{"compound": "a-InGaZnO₄ at a low density of 5.53 g/cm³", "system": "In atom (bonded to 5 O; 2.67 Å from the defect) at interstitial H (charge +1; as a hydroxyl; nearest metals Ga at 2.4 Å, Ga at 2.5 Å, In at 2.7 Å, Ga at 2.8 Å and In at 3.5 Å)", "method": "HSE06 on r2SCAN geometries", "remark": "such values missed their lab check, which had only other elements; a learned potential made the glass", "quadrupole coupling C_Q of ¹¹⁵In [MHz]": 297}
{"compound": "amorphous In-Ga-Zn oxide (In:Ga:Zn = 1:2:1)", "system": "In atom (bonded to 5 O; 2.64 Å from the defect) at interstitial H (charge -1; as a hydroxyl; nearest metals Ga at 2.3 Å, Zn at 2.3 Å, In at 2.6 Å, Ga at 2.8 Å and Ga at 3.0 Å)", "method": "HSE06 on r2SCAN geometries", "remark": "such values missed their lab check, which had only other elements; a learned potential made the glass; it may ionize in a larger cell; metals trap two of the electrons, and in HSE06 such forms are almost never as stable as charge +1", "quadrupole coupling C_Q of ¹¹⁵In [MHz]": 339}
{"compound": "amorphous form of In₂O₃", "system": "In atom (bonded to 6 O; 3.38 Å from the defect) at an O vacancy holding two H (charge +2; as one H on metal and a hydroxyl; the missing O was bonded to 4 In; nearest metals In at 2.0 Å, In at 2.1 Å, In at 2.7 Å, In at 2.8 Å and In at 3.8 Å)", "method": "LAK on r2SCAN geometries", "remark": "such values missed their lab check, which had only other elements; a learned potential made the glass", "quadrupole coupling C_Q of ¹¹⁵In [MHz]": -176}
{"compound": "amorphous ternary oxide containing indium and zinc in a mole ratio of 1 to 2", "system": "In atom (bonded to 5 O; to 6 O without the defect; 2.59 Å from the defect) at an O vacancy (charge 0; the missing O was bonded to 2 In and 2 Zn; nearest metals In at 1.5 Å, Zn at 1.9 Å, In at 2.6 Å, Zn at 3.0 Å and Zn at 3.0 Å)", "method": "r²SCAN", "remark": "such values missed their lab check, which had only other elements; a learned potential made the glass", "quadrupole coupling C_Q of ¹¹⁵In [MHz]": -263, "field-gradient asymmetry η": 0.83}
{"compound": "amorphous mixed oxide of indium, gallium and zinc in the atomic proportions 2:3:1", "system": "In atom (bonded to 6 O; 3.58 Å from the defect) at interstitial H (charge +1; as a hydroxyl; nearest metals Ga at 2.6 Å, In at 2.6 Å, Ga at 2.7 Å, In at 2.8 Å and In at 3.0 Å)", "method": "r²SCAN", "remark": "such values missed their lab check, which had only other elements; a learned potential made the glass", "quadrupole coupling C_Q of ¹¹⁵In [MHz]": 210, "field-gradient asymmetry η": 0.33}
{"compound": "amorphous In-Ga-Zn oxide (In:Ga:Zn = 2:1:2)", "system": "In atom (bonded to 6 O at 2.07 to 2.64 Å), defect-free, quenched sample 4", "method": "HSE06 on r2SCAN geometries", "remark": "such values missed their lab check, which had only other elements; a learned potential made the glass", "quadrupole coupling C_Q of ¹¹⁵In [MHz]": 162}
{"compound": "amorphous mixed oxide of indium, gallium and zinc in the atomic proportions 1:1:2", "system": "In atom (bonded to 5 O; 3.45 Å from the defect) at interstitial H (charge -1; as H on metal; nearest metals Ga at 1.6 Å, Zn at 1.9 Å, Zn at 2.3 Å, In at 3.0 Å and Zn at 3.2 Å)", "method": "LAK on r2SCAN geometries", "remark": "such values missed their lab check, which had only other elements; a learned potential made the glass; usually not the lowest form at this charge; includes a lasting rearrangement of the glass", "quadrupole coupling C_Q of ¹¹⁵In [MHz]": 200}
{"compound": "amorphous In-Ga oxide (In:Ga = 3:1)", "system": "In atom (bonded to 5 O at 2.04 to 2.13 Å), defect-free, quenched sample 1", "method": "HSE06 on r2SCAN geometries", "remark": "such values missed their lab check, which had only other elements; a learned potential made the glass", "quadrupole coupling C_Q of ¹¹⁵In [MHz]": 279}
{"compound": "amorphous mixed oxide of indium, gallium and zinc in the atomic proportions 1:3:2", "system": "In atom (bonded to 6 O; 2.74 Å from the defect) at interstitial H (charge +1; as a hydroxyl; nearest metals Zn at 2.5 Å, In at 2.5 Å, Ga at 2.5 Å, Zn at 2.6 Å and In at 2.7 Å)", "method": "HSE06 on r2SCAN geometries", "remark": "such values missed their lab check, which had only other elements; a learned potential made the glass", "quadrupole coupling C_Q of ¹¹⁵In [MHz]": -212}
{"compound": "amorphous mixed oxide of indium, gallium and zinc in the atomic proportions 4:2:3", "system": "In atom (bonded to 5 O at 2.03 to 2.31 Å), melt-quench model no. 4, without defects", "method": "HSE06 on r2SCAN geometries", "remark": "such values missed their lab check, which had only other elements; a learned potential made the glass", "quadrupole coupling C_Q of ¹¹⁵In [MHz]": 250}
{"compound": "amorphous In-Ga-Zn oxide (In:Ga:Zn = 3:2:1)", "system": "In atom (bonded to 5 O at 2.06 to 2.20 Å), defect-free, quenched sample 1", "method": "LAK on r2SCAN geometries", "remark": "such values missed their lab check, which had only other elements; a learned potential made the glass; the sign means little, as η is near 1", "quadrupole coupling C_Q of ¹¹⁵In [MHz]": 105}
{"compound": "amorphous ternary oxide containing indium and zinc in a mole ratio of 1 to 1", "system": "In atom (bonded to 5 O at 2.00 to 2.42 Å), melt-quench model no. 3, without defects", "method": "HSE06 on r2SCAN geometries", "remark": "such values missed their lab check, which had only other elements; a learned potential made the glass", "quadrupole coupling C_Q of ¹¹⁵In [MHz]": -316}
{"compound": "amorphous ternary oxide containing indium and zinc in a mole ratio of 5 to 1", "system": "In atom (bonded to 5 O and 1 H; to 6 O without the defect; 2.03 Å from the defect) at interstitial H (charge -1; as H on metal; nearest metals In at 1.9 Å, In at 2.0 Å, In at 2.7 Å, In at 2.9 Å and In at 3.4 Å)", "method": "r²SCAN", "remark": "such values missed their lab check, which had only other elements; a learned potential made the glass; usually not the lowest form at this charge; includes a lasting rearrangement of the glass", "quadrupole coupling C_Q of ¹¹⁵In [MHz]": -162, "field-gradient asymmetry η": 0.22}
{"compound": "amorphous mixed oxide of indium, gallium and zinc in the atomic proportions 10:1:1", "system": "In atom (bonded to 6 O at 2.06 to 2.38 Å), melt-quench model no. 1, without defects", "method": "r²SCAN", "remark": "such values missed their lab check, which had only other elements; a learned potential made the glass", "quadrupole coupling C_Q of ¹¹⁵In [MHz]": 233, "field-gradient asymmetry η": 0.75}
{"compound": "amorphous mixed oxide of indium, gallium and zinc in the atomic proportions 4:1:1", "system": "In atom (bonded to 5 O; 3.63 Å from the defect) at an O vacancy (charge 0; the missing O was bonded to 4 In; nearest metals In at 1.7 Å, In at 1.9 Å, In at 2.4 Å, In at 2.7 Å and In at 3.5 Å)", "method": "HSE06 on r2SCAN geometries", "remark": "such values missed their lab check, which had only other elements; a learned potential made the glass", "quadrupole coupling C_Q of ¹¹⁵In [MHz]": 344}
{"compound": "amorphous ternary oxide containing indium and gallium in a mole ratio of 1 to 2", "system": "In atom (bonded to 6 O at 2.13 to 2.28 Å), melt-quench model no. 1, without defects", "method": "r²SCAN", "remark": "such values missed their lab check, which had only other elements; a learned potential made the glass", "quadrupole coupling C_Q of ¹¹⁵In [MHz]": 99, "field-gradient asymmetry η": 0.82}
{"compound": "amorphous mixed oxide of indium, gallium and zinc in the atomic proportions 3:1:1", "system": "In atom (bonded to 6 O; to 5 O without the defect; 2.65 Å from the defect) at interstitial H (charge -1; as a hydroxyl; nearest metals Zn at 2.5 Å, Ga at 2.5 Å, Zn at 2.5 Å, In at 2.6 Å and In at 2.8 Å)", "method": "r²SCAN", "remark": "such values missed their lab check, which had only other elements; a learned potential made the glass; it may ionize in a larger cell; metals trap two of the electrons, and in HSE06 such forms are almost never as stable as charge +1; includes a lasting rearrangement of the glass; the sign means little, as η is near 1", "quadrupole coupling C_Q of ¹¹⁵In [MHz]": -190, "field-gradient asymmetry η": 0.96}
{"compound": "amorphous mixed oxide of indium, gallium and zinc in the atomic proportions 5:1:3", "system": "In atom (bonded to 5 O at 2.12 to 2.19 Å), melt-quench model no. 1, without defects", "method": "HSE06 on r2SCAN geometries", "remark": "such values missed their lab check, which had only other elements; a learned potential made the glass", "quadrupole coupling C_Q of ¹¹⁵In [MHz]": -197}
{"compound": "amorphous mixed oxide of indium, gallium and zinc in the atomic proportions 1:3:6", "system": "In atom (neighbours O at 2.10, 2.12, 2.16, 2.19 and 2.35 Å; nearest metal Ga at 2.87 Å; 3.74 Å from the defect) at an O vacancy (charge +2; the missing O was bonded to 2 Ga and 1 Zn; nearest metals Ga at 1.8 Å, Zn at 2.0 Å, Ga at 2.7 Å, Zn at 3.0 Å and Zn at 3.5 Å)", "method": "HSE06 on r2SCAN geometries", "remark": "such values missed their lab check, which had only other elements; a learned potential made the glass; includes a lasting rearrangement of the glass", "quadrupole coupling C_Q of ¹¹⁵In [MHz]": -134, "field-gradient asymmetry η": 0.69}
{"compound": "amorphous mixed oxide of indium, gallium and zinc in the atomic proportions 2:2:1", "system": "In atom (bonded to 6 O; 3.89 Å from the defect) at interstitial H (charge -1; as H on metal; nearest metals In at 1.8 Å, In at 1.9 Å, Ga at 2.7 Å, Ga at 3.2 Å and In at 3.4 Å)", "method": "r²SCAN", "remark": "such values missed their lab check, which had only other elements; a learned potential made the glass; usually not the lowest form at this charge; the sign means little, as η is near 1", "quadrupole coupling C_Q of ¹¹⁵In [MHz]": 154, "field-gradient asymmetry η": 0.98}
{"compound": "amorphous ternary oxide containing indium and gallium in a mole ratio of 1 to 1", "system": "In atom (bonded to 5 O at 2.05 to 2.19 Å) (the lower in coupling of 2 such), melt-quench model no. 3, without defects", "method": "HSE06 on r2SCAN geometries", "remark": "such values missed their lab check, which had only other elements; a learned potential made the glass", "quadrupole coupling C_Q of ¹¹⁵In [MHz]": -212}
{"compound": "amorphous ternary oxide containing indium and zinc in a mole ratio of 2 to 1", "system": "In atom (bonded to 6 O; 2.95 Å from the defect) at interstitial H (charge -1; as a hydroxyl; nearest metals In at 2.5 Å, Zn at 2.6 Å, In at 2.7 Å, In at 2.9 Å and In at 2.9 Å)", "method": "LAK on r2SCAN geometries", "remark": "such values missed their lab check, which had only other elements; a learned potential made the glass; it may ionize in a larger cell; metals trap two of the electrons, and in HSE06 such forms are almost never as stable as charge +1; includes a lasting rearrangement of the glass; the sign means little, as η is near 1", "quadrupole coupling C_Q of ¹¹⁵In [MHz]": 150}
{"compound": "amorphous ternary oxide containing indium and zinc in a mole ratio of 1 to 3", "system": "In atom (bonded to 5 O and 1 H; to 6 O without the defect; 2.42 Å from the defect) at an O vacancy holding two H (charge +2; as one H on metal and a hydroxyl; the missing O was bonded to 1 In and 3 Zn; nearest metals Zn at 1.9 Å, Zn at 1.9 Å, In at 2.4 Å, Zn at 2.5 Å and Zn at 3.0 Å)", "method": "HSE06 on r2SCAN geometries", "remark": "such values missed their lab check, which had only other elements; a learned potential made the glass; the sign means little, as η is near 1", "quadrupole coupling C_Q of ¹¹⁵In [MHz]": -224}
{"compound": "amorphous mixed oxide of indium, gallium and zinc in the atomic proportions 3:1:2", "system": "In atom (bonded to 6 O at 2.04 to 2.60 Å), melt-quench model no. 3, without defects", "method": "LAK on r2SCAN geometries", "remark": "such values missed their lab check, which had only other elements; a learned potential made the glass", "quadrupole coupling C_Q of ¹¹⁵In [MHz]": 232}
{"compound": "amorphous mixed oxide of indium, gallium and zinc in the atomic proportions 2:1:1", "system": "In atom (bonded to 6 O at 2.15 to 2.27 Å), melt-quench model no. 1, without defects", "method": "r²SCAN", "remark": "such values missed their lab check, which had only other elements; a learned potential made the glass", "quadrupole coupling C_Q of ¹¹⁵In [MHz]": -139, "field-gradient asymmetry η": 0.61}